DFT results

the gas-phase reaction GeH3(NEt2) → GeH2(NEt2) + H by PBE0-D3(BJ) -> reaction enthalpy for bond cleavage at 298 K 314.5 kJ/mol, ΔrS(298 K, 1 bar) 117 J/(mol K)
bare Pt(111), reaction Mo(C6H6)2 → C12H11Mo* + H* (by C-H scission), 1.07 nm² cell by optB88-vdW//r2SCAN+rVV10 (remark: not checked against measurements; its electronic state is in doubt) -> adsorbed-product state energy with respect to the isolated reactants (with annealing of the surface) -2.47 eV
gas-phase ligand-exchange reaction NbCl5 + SiH(CH3)3 → NbHCl4 + SiCl(CH3)3 by ωB97X-D3(BJ) -> Nb–Cl bond distance (reacting bond, first reactant) 2.30 Å, Mayer bond order (MBO) of the reactive Nb–Cl bond in the first reactant 1.13, Hirshfeld partial charge on the Nb atom of the first reactant 0.74 e, reacting Si-H bond distance in reactant 2 1.49 Å, MBO(Si–H) for the reacting bond in the second reactant 0.94, Hirshfeld partial charge on the Si atom of the second reactant 0.36 e
GaCl3 on amorphous InGaZnO4 with 6.9 OH/nm², coverage 0.86 per nm², reacted: split into GaCl2 (on O) and Cl (on Zn), 1 Ga-Cl bond opened by HSE06-D3//r2SCAN+rVV10 (remark: not checked against measurements; one small patch, and a learned potential made the glass; counts from the monomer, though the vapour can be largely dimers; the surface is metastable, as it has a lower form; other products may be lower) -> reactive adsorption energy from the gas (negative if exothermic) -2.64 eV
the gas-phase ion-pair formation e⁻ + ScCp → Sc⁺ + Cp⁻ + e⁻ by PBE0-D3(BJ)//ωB97X-D3(BJ) (remark: not checked against measurements) -> Eth (thermochemical, 0 K) 8.38 eV
BH2OC(CH3)(CHC(CH3)(O))/Ru(10-11) by detailed balance with unit sticking on r2SCAN+rVV10//rev-vdW-DF2 (remark: the same calculation in rev-vdW-DF2 missed its lab check on binding energies; some starts fell apart, so it may be short-lived) -> log10 k_des (s⁻¹) at 200 °C -18.7, log10 k_des (s⁻¹) at 300 °C -12.2, log10 k_des (s⁻¹) at 400 °C -7.6
t-HfO2 (101) slab in vacuum (P42/nmc, 6 cation layers), indexed on a 3.6 × 3.6 × 5.2 Å cell, bare, doped with 1 Ta for Hf and 1 N for O per 45 Å² cell, dopants in the outermost cation layer by one-shot HSE06 on r2SCAN+rVV10 orbitals and geometries (remark: not checked against measurements; the doped film is only metastable) -> solution energy (taking up monoclinic TaON and giving off monoclinic HfO2) 0.169 eV per Ta
gas-phase reaction C6H5NH2 + cyclo[OSiH2OSiH2] → C6H5NHSiH2OSiH2OH, second reactant: a molecular model of a siloxane ring of two Si; surface modeled: silica by transition-state theory with Eckart tunneling on ωB97M-V//ωB97X-D3(BJ) (remark: not checked against measurements) -> log10 of the per-collision reaction probability at 100 °C in the high-pressure limit -11.7, log10 of the per-collision reaction probability at 200 °C in the high-pressure limit -10.4, log10 of the per-collision reaction probability at 300 °C in the high-pressure limit -9.7, log10 of the per-collision reaction probability at 400 °C in the high-pressure limit -9.1
SiO2(101) (α-cristobalite, OSiMe3: 2.4 nm⁻², OH: 2.4 nm⁻²), surface Si atom (bonded to O and 2 C, and to O of the adsorbate; 1.3 Å below the adsorbate-free surface's top heavy atom) beside reacted H2O2 (split into CH4O (with CH3 from the slab, with no bond to the surface) and OH (on Si)), adsorbed at a surface density of 0.61 × 10¹⁴ per cm² by PBEsol ΔSCF on r2SCAN+rVV10 geometries (remark: its lab check passed, but had no case like this; one of several forms of this termination; other products may be lower) -> Si 2p3/2 XPS binding energy referred to the vacuum level of the surface before adsorption and calibrated to a single measured peak 105.80 eV, Si 2p3/2 relative binding energy (substrate line set to zero) -1.79 eV
Al(CH3)3(a) + RhCl(CO)2(a) → Al(CH3)3Cl(a) + Rh(CO)2(a) on a Rh(111) surface by r2SCAN+rVV10//rev-vdW-DF2 (remark: the same calculation in rev-vdW-DF2 missed its lab check; only an estimate, as no saddle converged; the slab's lower magnetic state isn't used; the top lies below the separated reactants or products) -> transition-state energy relative to the separately adsorbed reactants 0.94 eV
Zr–O bond cleavage in Zr(OH)3-OZr(OH)3 (a cluster model of ZrO2) by F⁻ in aqueous solution, 3 added explicit waters, c(etchant) = 1 mol/L, via initial addition of the new group to the metal by r2SCAN-D4/SMD//B3LYP-D4 (remark: this method missed its lab check; includes the metal's uptake of water; the metal may hold too few waters; forms with a further bridge, which can be much lower, were left out) -> Gibbs free energy of association of the separated reactants into the reactant complex at 25 °C -35.0 kJ/mol, first transition-state free energy referenced to the reactants at infinite separation (zirconium–fluorine bond formation, 25 °C) -3.9 kJ/mol, Gibbs energy with respect to the infinitely separated reactants of the intermediate with the bond intact and a new group other than water coordinated to the metal at 25 °C -76.9 kJ/mol, ΔG_TS2 relative to the free reactants (Zr-O breaking, T = 25 °C) -31.8 kJ/mol, Gibbs free energy change from the separated reactants to the product complex at 25 °C -57.2 kJ/mol
Al (Fm-3m), Ru migration by the vacancy mechanism, path: the lowest for long-range travel, on Al's site, paired with a vacancy of Al by DFT (PBEsol) (remark: a rival form or path lies close; this method missed its lab check) -> migration volume (positive if pressure raises the barrier) 11.0 Å3, biaxial strain sensitivity of the activation energy for migration, (111) plane, tension positive, signed minimum over orientations -77 meV/%, dE_m/dε for in-plane biaxial strain, (111) plane (ε > 0 in tension, max. over orientations) -48 meV/%, minimum strain derivative of the migration barrier over orientations, uniaxial stress along [100] (tensile strain positive) -28 meV/%, largest (most positive) strain coefficient of the migration energy among orientations, under uniaxial tension along [100] -11 meV/%
gaseous c-Si5H10⁻, doublet, anion of: cyclopentasilane by ωB97X-D3(BJ) -> Hirshfeld charge q(SiH2) per group -0.20 e, net spin population on each SiH2 unit in the Hirshfeld (stockholder) scheme 0.20
the reaction cyclo[C(CHCH3)CCCHCH]* → cyclo[C(CHCH2)CCCHCH]* + H* on Si-terminated NiSi2(111) by harmonic transition-state theory on RPBE//rev-vdW-DF2 -> log10 of the rate constant of the forward reaction in s⁻¹ at 200 °C 4.7, log10 of the rate constant of the forward reaction in s⁻¹ at 300 °C 6.3, log10 of the rate constant of the forward reaction in s⁻¹ at 400 °C 7.4, log10 of the backward rate constant in site⁻¹ s⁻¹ at 300 °C and unit coverages 9.0
reaction Mo(C6H6)(CO)3(g) + 3/2 H2O2(g) → Mo(s) + C6H6(g) + 3 CO2(g) + 3/2 H2(g) by optB88-vdW//rev-vdW-DF2 (remark: this method missed its lab check, putting depositions too far uphill) -> electronic energy of reaction -5.10 eV, free energy of reaction, ΔGr, at 200 °C and a partial pressure of 1 bar for each gas -7.01 eV, free energy of reaction, ΔGr, at 300 °C and a partial pressure of 1 bar for each gas -7.35 eV, free energy of reaction, ΔGr, at 400 °C and a partial pressure of 1 bar for each gas -7.68 eV
CH3O on a C54 TiSi2(131) surface terminated by both Si and Ti atoms (indexed with a < b < c) by rev-vdW-DF2 -> shortest O–Ti bond length between adsorbate and surface 1.78 Å, C–H bond length in the adsorbate 1.10 Å, C–O bond length in the adsorbate 1.40 Å